Calculated properties

compound & case & method & remark & Cl 2p3/2 binding energy (referenced to the vacuum level of the adsorbate-free surface, calibrated to one measured line) [eV] \\
\hline
fluorinated monoclinic HfO$_2$($\bar{1}$11) with a surface F density of 18.3 × 10¹⁴ cm⁻² & Cl atom (bonded to Ta; Cl-Ta 2.29 Å; one of 2 alike) of intact adsorbed TaCl5, adsorbed at an areal density of 0.76/nm² & r2SCAN ΔSCF on r2SCAN+rVV10 geometries & its lab check passed, but had no case like this; the surface is metastable, as it has a lower form; partly dissociated, with a bond stretched by over 18%; a bond of the surface opens & 205.86 \\